Simulation summary

organosilicate glass (SiCOH) with two methyl groups to three Si (modelled as Si27C18O45H54), reaction Si-CH3 + H2S → Si-SH + CH4 of one molecule with one Si-CH3 bond, at one 1.84 Å bond picked for a low product, with the attacked Si bonded to 3 O and 1 C, and the leaving C to 3 H and 1 Si at angles of 110°, 111° and 111° to the bond by r²SCAN+rVV10 (remark: not checked against measurements; the glass is a bond-switching model) → ΔE(free molecule + empty glass → pre-reaction complex) -0.37 eV